Computed values

Within r2SCAN+rVV10, SF6 adsorbed on hydroxylated β-Ga2O3(010), with 5.8 terminal OH and 5.8 bridging OH per nm² (coverage 0.73 per nm², intact) (remark: not checked against measurements) is found to have an adsorption energy E_ads (negative = exothermic) of -0.40 eV.

Within r2SCAN on r2SCAN+rVV10 geometries, the reaction Si-O + H2S → Si-SH + H-O of one molecule with one Si-O bond in Si28B6P4O75 glass (a borophosphosilicate with Si, B and P in the atomic proportions 14:3:2) (lowest value found among bonds of this type) (remark: the same calculation in r2SCAN+rVV10 missed its lab check on reaction energies; the glass is a bond-switching model) is found to have a Δ_rE relative to the infinitely separated molecule and glass, negative if exoergic of 0.40 eV.

An O atom (bonded to 1 Ga and 3 Zn at 1.87 to 2.00 Å) in amorphous In-Ga-Zn oxide (In:Ga:Zn = 1:1:4) (defect-free, quenched sample 5) was studied in HSE06 on r2SCAN geometries (remark: such values missed their lab check; a learned potential made the glass), where its ¹⁷O quadrupole coupling C_Q (eQV_zz/h) equals 2.22 MHz.

Within DD-r2SCAN, Be on Al's site next to Be on Al's site in zinc-blende AlAs [F-43m] (in its lowest form at each charge) (remark: the pair may not be bound; not checked against measurements) is found to have a lowest eigenvalue of the elastic dipole tensor in charge state -2, with the Fermi level at the VBM (positive for lattice expansion) of -9.7 eV, a second-largest principal value of the elastic dipole tensor P_ij at q = -2 with the Fermi level at the valence band edge (positive sign for expansion) of -9.6 eV and a maximum principal elastic dipole, charge -2, E_F − E_VBM = 0 (positive for expansion) of -9.5 eV.

A surface Ta atom (bonded to 3 N, and to N and Si of the adsorbate; 0.1 Å above the adsorbate-free surface's top heavy atom) beside reacted SiMe2(NMe2)2 (split into C4H12NSi (on Ta) and C2H6N (on Ta)) on bare θ-TaN(0001), ending in Ta (coverage 1.12 per nm²) was studied in RPBE ΔSCF on r2SCAN+rVV10 geometries (remark: its lab check passed, but had no case like this; the surface is metastable, as it has a lower form; other products may be lower), where its Ta 4f7/2 CLS relative to the substrate component equals -0.60 eV.

BaF2 [No. 225] (C1 (fluorite) structure, fully relaxed tensile deformation in the [110] direction) was studied in r2SCAN, where its transverse strain ε_⊥ orthogonal to [001] and the load under an applied tensile strain of 15% equals -3.7 %.

the gas-phase ligand exchange Sc(Me-amd)3 + BH3 → ScH(Me-amd)2 + BH2N(C(CH3)(NCH3))(CH3) (Me-amd: N,N'-dimethylacetamidinate) was studied in ωB97X-D3(BJ), where its length of the reacting Sc–N bond in the first reactant equals 2.18 Å, its Mayer bond order (MBO) of the reactive Sc–N bond in the first reactant equals 0.99, its Sc partial charge in the first reactant (Hirshfeld scheme) equals 0.50 e, its internuclear distance of the reacting B–H bond in the second reactant equals 1.20 Å, its Mayer bond order (MBO) of the reactive B–H bond in the second reactant equals 0.98 and its B Hirshfeld charge (reactant 2) equals 0.18 e.

Within r2SCAN, a Ga atom (bonded to 4 O; 3.89 Å from the defect) at interstitial H (charge -1; as H on metal; nearest metals Ga at 1.6 Å, Ga at 2.6 Å, Ga at 2.7 Å, Ga at 2.8 Å and Zn at 2.9 Å) in non-crystalline Ga-Zn oxide of metal composition Ga:Zn = 5:1 (remark: such values missed their lab check; a learned potential made the glass; usually not the lowest form at this charge) is found to have a ⁷¹Ga C_Q of 10.1 MHz and an EFG asymmetry parameter η of 0.12.

Within r2SCAN+rVV10//rev-vdW-DF2, SiCl4 on Si-terminated NiSi2(111) with 5.2 Cl atoms per nm² preadsorbed (in-plane cell area 1.15 nm²) (remark: the same calculation in rev-vdW-DF2 missed its lab check on clean surfaces) is found to have an E_ads (negative if bound) of -0.51 eV and a shift in adsorption energy vs. the clean surface (positive if weaker) of -0.09 eV.

Ti2AlN [No. 194] (MAX phase, shear system (10-10)[-12-10], all other stress components held at zero) was studied in r2SCAN, where its separation of the neighboring aluminum atoms pulled apart most when sheared to 0% strain equals 2.976 Å, its separation of the neighboring aluminum atoms pulled apart most when sheared to 1.4% strain equals 2.995 Å, its separation of the neighboring aluminum atoms pulled apart most when sheared to 3.5% strain equals 3.024 Å, its separation of the neighboring aluminum atoms pulled apart most when sheared to 7% strain equals 3.078 Å, its separation of the neighboring aluminum atoms pulled apart most when sheared to 10.5% strain equals 3.139 Å and its separation of the neighboring aluminum atoms pulled apart most when sheared to 14% strain equals 3.202 Å.

Hf(NH)F2* → Hf(NH)F* + F* on Hf/N-terminated HfN(100) was studied in RPBE//rev-vdW-DF2, where its activation energy from the adsorbed reactant equals 1.09 eV.

Within PBE0-D4//rev-vdW-DF2, solid Sn3(Me)6S3 (molecular solid, P21/c, 8 f.u. per primitive cell) (remark: the same calculation in rev-vdW-DF2 missed its lab check on differences between like compounds; melting and decomposition are ignored; this method overstates metal-organics' vapor pressures, on average over tenfold) is found to have a base-10 logarithm of the vapor pressure in Pa at 25 °C of -3.0, a base-10 logarithm of the vapor pressure in Pa at 75 °C of -0.1, a base-10 logarithm of the vapor pressure in Pa at 125 °C of 2.0, a base-10 logarithm of the vapor pressure in Pa at 175 °C of 3.6 and a T_sub(P_vap = 1 Torr) of 401 K.

Within HSE06, Na_{Al} in α-Al2O3 (total magnetic moment 1 μB for q = -1 and 0 μB for q = -2) (remark: such energies were too low in their lab check) is found to have a photon energy of vertical emission on electron capture at charge -1, if radiative of 4.99 eV, a vertical absorption energy for exciting an electron from the defect at charge -2 to the conduction band of 7.62 eV, a vertical emission energy for radiative hole capture at charge state -2 of 0.49 eV and a vertical optical transition energy for hole ionization at q = -1 of 3.13 eV.

A Zn atom (bonded to 4 O; 2.04 Å from the defect) at an O vacancy with one H 3.5 Å away (charge -1; as H on metal; the missing O was bonded to 1 Ga and 3 Zn; the metals nearest to the vacant site are Zn at 1.5 Å, Ga at 1.7 Å, Zn at 2.0 Å, In at 3.3 Å and Ga at 3.5 Å) in amorphous phase of In-Ga-Zn-O with 3:2:1 cation stoichiometry was studied in HSE06 on r2SCAN geometries (remark: such values missed their lab check; a learned potential made the glass; metals trap two of the electrons, and in HSE06 such forms are almost never as stable as charge +1), where its ⁶⁷Zn NMR quadrupolar coupling parameter C_Q equals -17.2 MHz.

A Zn atom (bonded to 4 O; to 5 O without the defect; 2.34 Å from the defect) at an O vacancy holding one H (charge +1; as H on metal; the missing O was bonded to 1 Ga and 3 Zn; nearest metals Zn at 1.8 Å, Zn at 2.0 Å, Zn at 2.3 Å, Ga at 2.9 Å and Zn at 3.4 Å) in amorphous phase of In-Ga-Zn-O with 2:1:3 cation stoichiometry was studied in LAK on r2SCAN geometries (remark: such values missed their lab check; a learned potential made the glass), where its ⁶⁷Zn NMR quadrupolar coupling parameter C_Q equals -10.9 MHz.

Within HSE06 on r2SCAN geometries, an In atom (bonded to 6 O at 2.10 to 2.36 Å) in non-crystalline In2O3 (no defects, quench #5) (remark: such values missed their lab check, which had only other elements; a learned potential made the glass) is found to have a C_Q(¹¹⁵In) of 268 MHz.

A single additional Si atom in Ni2Al3 [No. 164] (kick-out configuration on an Al site) was studied in PBEsol + defect scattering theory (remark: not checked against measurements; less reliable, as a host atom has left its site), where its average residual resistivity per at.% over crystal directions, dilute limit equals 6.66 μΩ cm per at.%.

Within r2SCAN+rVV10, the reaction O-H* + Zr(OtBu)4 → O-Zr(OtBu)3* + tBuOH (first ligand exchange) on monoclinic ZrO2(-111) hydroxylated to 4.5 bridging OH/nm² (in-plane supercell area of 1.33 nm²) is found to have a vacuum-aligned highest occupied eigenvalue of the slab in the final state without any gas-phase product of -5.62 eV, a slab LUMO energy relative to vacuum after the reaction step (any gaseous product removed) of -1.31 eV and a Δμ_⊥ per cell after the step vs. the surface before it (positive outward, any gas product removed) of 0.59 e Å.

the gas-phase dissociative electron attachment e⁻ + CoEt(CO)4 → CoEt(CO)3⁻ (rearranged) + CO was studied in r2SCAN-D4//ωB97X-D3(BJ) (remark: not checked against measurements; the double hybrid and the other functionals disagree), where its thermochemical threshold E_th(0 K) equals -0.35 eV.

Within HSE06 on r2SCAN geometries, an O atom (bonded to 4 In; 2.88 Å from the defect) at an O vacancy holding two H (charge +2; as one H on metal and a hydroxyl; the missing O was bonded to 2 In and 1 Ga; nearest metals Ga at 1.8 Å, In at 2.0 Å, In at 2.3 Å, In at 3.2 Å and In at 3.5 Å) in amorphous In-Ga-Zn oxide (In:Ga:Zn = 10:1:1) (remark: such values missed their lab check; a learned potential made the glass; the sign means little, as η is near 1) is found to have a ¹⁷O quadrupole coupling C_Q (eQV_zz/h) of 2.38 MHz.

perovskite BaZrO3 with 1 In substituting for Zr and 1 H interstitial per 8 formula units (most stable configuration found, stress-free, Pm symmetry, pseudocubic setting (a ≤ b ≤ c)) was studied in LDA (remark: the same calculation in PBEsol on the r2SCAN+rVV10 structure missed its lab check), where its optical relative permittivity parallel to a equals 4.81, its clamped-ion permittivity along the b axis equals 4.77 and its high-frequency relative permittivity parallel to the c axis equals 4.88.

Within r2SCAN+rVV10, the band of the O-H stretch of OH bonded to two Hf (4 modes per cell) on hydroxylated monoclinic HfO2(001), with 7.6 bridging OH per nm² (1.1 nm² cell) is found to have a mean bond length ⟨r⟩ of the stretching bonds of 0.961 Å and a Cartesian force constant of the bonded pair projected onto the bond axis of 49.6 eV/Å².

Within ωB97M-V/C-PCM//B3LYP-D4 with no outer waters, the reaction [Mo(OH)4(H2O)2] + H4SiO4 ⇌ [Mo(H3SiO4)(OH)3(H2O)] + 2 H2O in aqueous solution (ligand, in any protonation state: silicate) (remark: not checked against measurements, and ωB97M-V/SMD's mean absolute error on binding constants is 9.3 log units) is found to have a common logarithm of the reaction equilibrium constant at 25 °C of 3.8.

a superlattice of alternating (111) layers of perovskite BaTiO3 and BaZrO3 (1 and 1 cation planes in turn, stress-free, space group Fm-3m, pseudocubic axes a ≤ b ≤ c) was studied in LDA (remark: the same calculation in r2SCAN+rVV10 missed its lab check), where its soft phonon frequency for polarization along a equals 133 cm^-1, its soft-mode frequency ω_s in the b direction equals 133 cm^-1, its soft-mode frequency along the c axis equals 133 cm^-1, its soft-mode fraction of the ionic dielectric constant along a equals 0.63, its soft-mode share of the b-axis lattice permittivity equals 0.63 and its relative contribution of the soft mode to the lattice dielectric constant along c equals 0.63.